Computed values

InMe3 adsorbed on hydroxylated α-Al2O3(1-102), with 4.1 terminal OH and 4.1 bridging OH per nm², non-dissociative adsorption, θ = 0.82 nm⁻² by r2SCAN+rVV10 -> shortest bond length between an In atom of the adsorbate and an O atom of the surface 2.25 Å, shortest bond length between an C atom of the adsorbate and an Al atom of the surface 2.06 Å, largest In-C bond length change, adsorbed minus free molecule 0.237 Å